Computed values

compound & symmetry & system & functional & remark & result \\
\hline
wurtzite aluminium nitride & P63mc & Mo atom occupying an Al lattice site, charge +2, spin 1/2, about Cs symmetry, nucleus: Al with 4 N at 1.85 to 1.95 Å, 3.17 Å from the atom with the most spin, mean of 2 alike & r2SCAN on HSE06 geometries & - & ²⁷Al quadrupolar coupling constant 8.03 MHz; site spin magnetisation (Voronoi-cell integration) 0.007 electrons \\
amorphous InZnO_x (In/Zn = 5/1) & - & O atom (neighbours In at 2.08 Å (which has 4 O), In at 2.22 Å (6 O), In at 2.35 Å (6 O), In at 2.35 Å (6 O); 3.2 Å from the defect) at an O vacancy holding one H (charge 0; as H on metal; the missing O was bonded to 3 In; nearest metals In at 2.1 Å, In at 2.1 Å, In at 2.2 Å, In at 3.1 Å and Zn at 3.5 Å) & DFT-r2SCAN & not checked against measurements; a learned potential made the glass; the structure isn't a minimum in HSE06; it may ionize in a larger cell; this form is never the stable one in HSE06 & Fermi contact coupling A_iso of ¹⁷O -42.7 MHz; ¹⁷O hyperfine coupling Axx (smallest-magnitude principal value) -30.8 MHz; principal ¹⁷O HFCC (middle in magnitude) -31.1 MHz; principal ¹⁷O hyperfine coupling constant of largest magnitude -66.1 MHz \\
boron monoarsenide & F-43m & [110] compression with full transverse and shear relaxation & DFT-r2SCAN & - & d(B–As) of the most stretched bond at compressive strain εc = 0% 2.072 Å; d(B–As) of the most stretched bond at compressive strain εc = 0.8% 2.072 Å; d(B–As) of the most stretched bond at compressive strain εc = 2% 2.071 Å; d(B–As) of the most stretched bond at compressive strain εc = 4% 2.069 Å; d(B–As) of the most stretched bond at compressive strain εc = 6% 2.066 Å; d(B–As) of the most stretched bond at compressive strain εc = 8% 2.064 Å \\
amorphous In-Ga-Zn oxide (In:Ga:Zn = 5:1:6) & - & Zn atom (bonded to 4 O at 1.90 to 1.99 Å), defect-free, quenched sample 6 & HSE06 on r2SCAN geometries & such values missed their lab check; a learned potential made the glass & nuclear quadrupole coupling constant C_Q of ⁶⁷Zn 22.5 MHz \\
am-In2O3 & - & O atom (bonded to 4 In; 2.82 Å from the defect) at interstitial H (charge -1; as a hydroxyl; nearest metals In at 2.5 Å, In at 2.6 Å, In at 2.6 Å, In at 2.7 Å and In at 3.0 Å) & DFT-r2SCAN & such values missed their lab check; a learned potential made the glass; it may ionize in a larger cell; metals trap two of the electrons, and in HSE06 such forms are almost never as stable as charge +1; includes a lasting rearrangement of the glass & C_Q(¹⁷O) 2.86 MHz; quadrupole asymmetry parameter η 0.40 \\
aqueous Ge(SiH3)(OH)F-SiH3 + F⁻ reaction (Ge–Si cleavage, SiGe cluster model) & - & 3 additional explicit water molecules, 1 M etchant, associative mechanism & B3LYP-D4/C-PCM & this method missed its lab check; B3LYP-D4 and ωB97M-V disagree, so the saddle may be misplaced; ωB97M-V's barriers for Ge and SiGe are far above those from measured etch rates & Gibbs free energy increase at 25 °C between the two points that define the ωB97M-V barrier 159.6 kJ mol⁻¹ \\
wolfram & Pm-3n & S_i migration, exposed to H2S and H2 at 1 bar each, extrapolated from infinite dilution, ignoring compound formation & RPBE + harmonic transition-state theory on rescaled r2SCAN geometries and vibrations & not checked against measurements & log10 P (permeability in atoms/m/s, T = 100 °C) -48.2; log10 P (permeability in atoms/m/s, T = 400 °C) -17.9; log10 P (permeability in atoms/m/s, T = 800 °C) -3.8 \\
P vacancy near the interface of HfO2 on InP(001) with In surface termination & - & 4.9 Å into the InP from interface 2, the lower cation-terminated (001) face of InP against HfO2, at a site bonded to 4 In & DFT-HSE06 & one site in one model; a metastable level; this method missed its lab check & ET,vert(+1→0) − EV(InP) 1.51 eV; reorganisation energy released in charge state 0 after vertical charge transition from +1 0.45 eV; ET,vert(0→+1) − EV(InP) 0.50 eV; reorganisation energy released in charge state +1 after vertical charge transition from 0 0.55 eV; total mass-weighted displacement, +1/0 8.5 amu^½ Å \\